According to r²SCAN+D3(BJ), intermetallic Au4Cu2Ga (I4/mmm, tetragonal) has a density of states within about 0.2 eV of the Fermi level of 0.277 states/eV per atom. At the WC level, RhNiMg2 (P4/mmm) shows a density of states within about 0.2 eV of the Fermi level of 0.411 states/eV per atom and a mean Fermi velocity of 5.065 10⁵ m/s. At the r²SCAN-L level, intermetallic NbAl (Cmcm, orthorhombic) shows a density of states within about 0.2 eV of the Fermi level of 0.327 states/eV per atom and a mean Fermi velocity of 4.637 10⁵ m/s. At the DFT-PBEsol level, V4Cr (I4/m) shows a density of states within about 0.2 eV of the Fermi level of 1.393 states/eV per atom, a shear modulus (Hill average) of 40.90 GPa, a Young's modulus (Hill average) of 115.3 GPa, an elastic constant C11 of 289.4 GPa, an elastic constant C12 of 188.4 GPa and an elastic constant C13 of 153.9 GPa. At the DFT-PBEsol level, Au2Cu2SnSb (gold copper tin antimonide) (I4mm, tetragonal) (-1% biaxial strain in the (001) plane) shows a density of states within about 0.2 eV of the Fermi level of 0.321 states/eV per atom, an energy relative to the unstrained cell of 0.900 meV/atom and a mean in-plane stress, positive in tension of -0.785 GPa. At the MS0 level, HfZrV2Si2 (hafnium zirconium vanadium silicide) (I4mm, tetragonal) (on the lattice of HfZrNb2Si2) shows a density of states within about 0.2 eV of the Fermi level of 0.560 states/eV per atom. According to rVV10, 1T-VSe2 (+1.6% biaxial strain in the (0001) plane, other dimensions held) has a density of states within about 0.2 eV of the Fermi level of 0.625 states/eV per atom, a mean Fermi velocity of 1.920 10⁵ m/s, a spin polarisation near the Fermi level of 40.59 %, a largest spin moment on one atom of 1.020 μB, an energy relative to the unstrained cell of 3.357 meV/atom and a mean in-plane stress, positive in tension of 1.508 GPa. According to r²SCAN+SOC, intermetallic TiAu4 (I4/m, tetragonal) has a density of states within about 0.2 eV of the Fermi level of 0.625 states/eV per atom. According to WC, La2CdCuSi2 (P-6m2) has a density of states within about 0.2 eV of the Fermi level of 0.801 states/eV per atom. According to DFT-r2SCAN, intermetallic Ta2PtAl3 (P3m1, trigonal) has a density of states within about 0.2 eV of the Fermi level of 0.695 states/eV per atom. According to DFT (LDA), intermetallic HfZrPt2Ga4 (Amm2, orthorhombic) (at 16 GPa) has a density of states within about 0.2 eV of the Fermi level of 0.344 states/eV per atom. According to LAK, Hf6CO2 (P-31m, trigonal) has a density of states within about 0.2 eV of the Fermi level of 0.635 states/eV per atom.